First-principles data

| compound | symmetry | theory | result |
|---|---|---|---|
| rhombohedral Mg$_{3}$MnO$_{4}$ | R$\bar{3}$m | r2SCAN+U | largest atomic moment 4.22 μB; magnetisation 0.00 T; lead of parallel spins over the best other order -52 meV per magnetic atom |
| tetragonal K$_{2}$NaVOF$_{5}$ | I4mm | r²SCAN | volume 14.0 Å³ per atom |
| orthorhombic Rb$_{2}$Hg$_{3}$Te$_{4}$ | Ibam | r2SCAN+rVV10 | net magnetic moment 0.00 μB per atom |
| hexagonal Cs$_{2}$CuInCl$_{6}$ | P$\bar{6}$m2 | r2SCAN+rVV10 | net magnetic moment 0.00 μB per atom |
| ThCr2Si2-type BaPd$_{2}$As$_{2}$ | - | r²SCAN | net magnetic moment 0.00 μB per atom |
| CsCrO3F | Cc | r²SCAN | formation energy -2.21 eV per atom |
| brucite-type Fe(OH)$_{2}$ | - | HSE | theoretical least direct gap 3.06 eV |
| cubic SrSiF$_{6}$ | Fm$\bar{3}$m | evGW0 | theoretical band gap 12.72 eV |